{"formula": "Ni3Ge2S2", "sg": "R-3m", "xc": "r²SCAN", "bulk modulus [GPa]": 90}
{"formula": "ZrPdAuIn", "sg": "F-43m", "xc": "r²SCAN", "bulk modulus [GPa]": 146}
{"formula": "HfIrAl", "sg": "Pnma", "xc": "r²SCAN", "bulk modulus [GPa]": 178}
{"formula": "Mn7FeO10Cl3", "sg": "Fm-3m", "xc": "r²SCAN+U", "bulk modulus [GPa]": 136}
{"formula": "Mg4CdS5", "sg": "P3m1", "xc": "r²SCAN", "bulk modulus [GPa]": 60}
{"formula": "CsSn2Br5", "sg": "I4/mcm", "xc": "r²SCAN+rVV10", "bulk modulus [GPa]": 14}
{"formula": "zinc tin arsenide", "sg": "R3m", "xc": "r²SCAN+rVV10", "bulk modulus [GPa]": 62}
{"formula": "Cu2MnSb", "sg": "P4/mmm", "xc": "r²SCAN", "bulk modulus [GPa]": 98}
{"formula": "CuZnAl4", "sg": "I41/amd", "xc": "r²SCAN", "bulk modulus [GPa]": 93}
{"formula": "CsPd2Cl5", "sg": "Pnma", "xc": "r²SCAN+rVV10", "bulk modulus [GPa]": 17}
{"formula": "NaLiB2N2H10", "sg": "P-1", "xc": "r²SCAN+rVV10", "bulk modulus [GPa]": 17}
{"formula": "Ca5Al2Bi", "sg": "I4/mcm", "xc": "r²SCAN", "bulk modulus [GPa]": 31}
{"formula": "AgCuPd2F8", "sg": "P-1", "xc": "r²SCAN", "bulk modulus [GPa]": 55}
{"formula": "BaHo2CuO5", "sg": "Pnma", "xc": "r²SCAN", "bulk modulus [GPa]": 138}
{"formula": "Sc6MoBi2", "sg": "P-62m", "xc": "r²SCAN", "bulk modulus [GPa]": 70}
{"formula": "Tl2Pt(CN)4", "sg": "P21/c", "xc": "r²SCAN", "bulk modulus [GPa]": 19}
{"formula": "MgZrPd2Sb2", "sg": "I-42d", "xc": "r²SCAN", "bulk modulus [GPa]": 108}
{"formula": "Sr5Mg4In4", "sg": "I4/m", "xc": "r²SCAN", "bulk modulus [GPa]": 30}
{"formula": "Li4P4O8N4H4·4H2O", "sg": "P-1", "xc": "r²SCAN", "bulk modulus [GPa]": 36}
{"formula": "V2CSe2", "sg": "P-3m1", "xc": "r²SCAN+rVV10", "bulk modulus [GPa]": 69}
{"formula": "InGa2Al", "sg": "Pmmm", "xc": "r²SCAN", "bulk modulus [GPa]": 57}
{"formula": "Sr2LaInSe4", "sg": "P2/m", "xc": "r²SCAN+rVV10", "bulk modulus [GPa]": 46}
{"formula": "Y3Mg3CuAu2", "sg": "P-62m", "xc": "r²SCAN", "bulk modulus [GPa]": 72}
{"formula": "Nb2SiC", "sg": "P63/mmc", "xc": "r²SCAN", "bulk modulus [GPa]": 217}